K2Sn2S5 (C2/c) / DFT-PBE / formation enthalpy -0.8 eV atom⁻¹
perovskite KNiF$_{3}$ (Pm$\bar{3}$m, cubic) / hybrid DFT (HSE06) / formation enthalpy -2.7 eV atom⁻¹
B20 MnSi (P213) / B3LYP / formation enthalpy 0.1 eV atom⁻¹; vs observed: formation enthalpy -14.48 kcal/mol (298 K)
CdGeP$_{2}$ chalcopyrite / r2SCAN+D3 / formation enthalpy -0.2 eV atom⁻¹; vs observed: formation enthalpy -97.2 kJ/mol
PrB$_{6}$ (Pm$\bar{3}$m, cubic) / LAK / formation enthalpy -0.5 eV atom⁻¹
α-Al$_{2}$O$_{3}$ / DFT-PBEsol / formation enthalpy -3.1 eV atom⁻¹; vs observed: formation enthalpy -1670 kJ/mol (corundum, 293 K)
delta-YH$_{2}$ / BEEF-vdW, with its ensemble's spread / formation enthalpy -0.7 eV atom⁻¹; vs observed: formation enthalpy -228 kJ/mol
filled skutterudite PrFe$_{4}$P$_{12}$ / OFR2 / formation enthalpy -0.6 eV atom⁻¹